Simulation summary

| compound | symmetry | system | functional | remark | result |
|---|---|---|---|---|---|
| LuZnAsO | R-3m | - | r²SCAN+D3(BJ) | - | mh* (harmonic average over directions) 0.310 m₀ |
| SrLa₂S₂H₄ | No. 139 | - | r²SCAN+D3(BJ)-ATM | doubtful | CBM effective mass 1.06 m₀ |
| K2AlH5 | P4/mmm | - | HISS | - | lowest zone-center optical phonon frequency (negative if imaginary) 100.7 1/cm |
| NbMoRuC | P-6m2 | - | optB88-vdW | - | volume 13.5 Å3/atom |
| NaBaSF | No. 129 | +2.4% axial strain in the [001] direction | HSE06 hybrid DFT | - | calculated bandgap energy 4.27 eV |
| Ca₂CuAl₃ | No. 166 | - | r2SCAN meta-GGA | - | crystal density 3.115 g/cc; mean nearest-neighbour (NN) spacing 2.908 Å; unit-cell parameter a 5.563 Å; c 13.40 Å; average Cu-site bond length (6 nearest neighbors) 2.751 Å |
| VZnAl₂ | No. 119 | - | LAK | - | electronic DOS in a window of about ±0.2 eV centered on the Fermi energy 0.494 states/eV per atom; mean Fermi velocity ⟨vF⟩ 3.786 10⁵ m/s |
| Ba₂TiPtO₆ | No. 225 | - | DFT-LDA | - | bulk modulus K 199 GPa |
| VFeCoGa | No. 216 | -1.6% (001) biaxial strain | DFT (PBEsol) | without LO-TO splitting | ω_max(Γ) 261 1/cm |
| CaIrRuGe2 | I-4m2 | - | PET-OMat-S (machine-learned potential) | - | lowest zone-center optical phonon frequency (negative if imaginary) 116.3 1/cm |
| V₃PtN | No. 221 | - | SevenNet-0 (machine-learned potential) | - | heat of formation -0.79 eV atom⁻¹ |
| Ta₃P₅ | No. 63 | - | HSE03+SOC | - | volume 17.5 Å3/atom |